DFT results

Cu4ZnTa3O12 (R3) was studied in r2SCAN+U, where its crystallographic density D_x equals 8.06 g/cm^3 and its formation energy with respect to competing phases equals 70 meV per atom.
orthorhombic LiTiO(PO4) was studied in HSE06, on the structure from r2SCAN, of the electrons alone, at long wavelengths, where its n (HSE06) equals 1.833 and its HSE06-calculated refractive-index anisotropy Δn equals 0.151.
YInTeSe (R3m) was studied in r2SCAN, where its E_f equals -1.33 eV atom⁻¹.
Tc6IrSi (P-6m2) was studied in r2SCAN, where its crystallographic density D_x equals 12.04 g/cm^3, its formation energy with respect to competing phases equals 84 meV per atom, its cohesive energy (E_coh) equals 6.37 eV atom⁻¹ and its Fermi-level density of states equals 0.75 per eV per atom.
Within r2SCAN, of the electrons alone, at long wavelengths, KTe2O6 (R-3m) is found to have a Δn of 0.329 and a refractive index of 2.297.
Within r2SCAN, TaPdPt2 (P21/m) is found to have a shear modulus G of 107 GPa and a Young's modulus of elasticity of 282 GPa.
Al2WCN2 (P3m1) (wavelength: 555, thickness: 200) was studied in PBEsol, where its smallest principal value of ħω_p equals 0.03 eV, its ratio of the second-largest to the largest principal plasma energy equals 1, its 555 nm reflectivity equals 21 %, its −Re(ε)/Im(ε) at a wavelength of 555 nm equals 0.00, its lightness index L* equals 53 and its colour coordinate a* equals 3.
Within G0W0@r2SCAN, Sn2Sb (R-3m) is found to have an inelastic lifetime τ of 2 eV electrons in the G0W0 approximation of 16.2 fs, a G₀W₀ IMFP for 2 eV electrons of 9.9 nm, a G₀W₀ IMFP for 5 eV electrons of 1.9 nm, a G0W0 hole lifetime at 2 eV of 17.2 fs and a hole λ_inel (2 eV, G₀W₀) of 9.6 nm.
Within AMSET without the carriers' screening of phonons (r2SCAN's bands fitted to HSE06's, with spin-orbit coupling), Cu2MoO4 (P2/c) (temperature: 900, bands: hse06, carriers: holes, doping: 19) is found to have an AMSET hole drift mobility at T = 900 K of 1 cm2/V·s, a hole drift mobility along the second-best axis at T = 900 K from AMSET of 1 cm2/V·s, a POP share of the total hole scattering rate at 900 K (pure crystal) of 90 %, a polar optical phonon scattering rate of holes in the pure crystal at 900 K of 377.4 per ps, an AMSET carrier mobility at a p-type doping level of 10¹⁹ cm⁻³ and T = 900 K of 1 cm2/V·s and an AMSET-predicted p-type electrical conductivity at a carrier density of 10¹⁹ cm⁻³ and T = 900 K of 2 S/cm.
ScW3Re (R3m) was studied in r2SCAN, where its E_f equals -0.01 eV atom⁻¹.
BaY2Te3 (P-3m1) was studied in r2SCAN, where its smallest principal value of ħω_p equals 2.62 eV, its ratio of the second-largest to the largest principal plasma energy equals 1, its solar absorptance of a flat surface equals 55 %, its visible light transmission (VLT) at 200 nm film thickness equals 12 %, its −Re(ε)/Im(ε) at a wavelength of 555 nm equals 0.00 and its 555 nm reflectivity equals 7 %.
Within r2SCAN, the (10-12) surface plane of WRe2C2 (P63/mmc) is found to have an E_surf of 3.84 J m⁻².
CsInSi7Te12 (P1) was studied in HSE06, where its E_f equals -0.26 eV atom⁻¹.
Within PBEsol, Pt4ZnSi3 (Pmn21) is found to have a crystallographic density D_x of 13.01 g/cm^3, a formation energy with respect to competing phases of -19 meV per atom and a Fermi-level density of states of 0.19 per eV per atom.
Within r2SCAN, the (118) surface of Na4Pd2O (I4/mmm) (remark: perhaps lowered by a distortion) is found to have an E_surf of 0.49 J m⁻².
Within r2SCAN, NiAl4 (Imma) is found to have a r.m.s. velocity on the Fermi surface of 5.67 10⁵ m/s, an a-axis plasma frequency of 4.73 eV, a Drude plasma frequency for E ∥ b of 3.41 eV and a c-axis plasma energy ħω_p of 2.87 eV.